Computed values

When an O atom (neighbours Ga at 1.85 Å (which has 4 O), In at 2.13 Å (6 O), In at 2.21 Å (4 O); 4.09 Å from the defect) at interstitial H (charge 0; as a hydroxyl; nearest metals Ga at 2.4 Å, Zn at 2.6 Å, In at 2.7 Å, Ga at 3.2 Å and Zn at 3.2 Å) in low-density a-InGaZnO4 (ρ = 4.75 g/cm³) is calculated with HSE06 on r²SCAN geometries (remark: a learned potential made the glass; it may ionize in a larger cell), the integrated s spin density within the atom's PAW sphere is 0.007 electrons and the p-projected spin density integrated over the atomic PAW sphere is 0.034 electrons.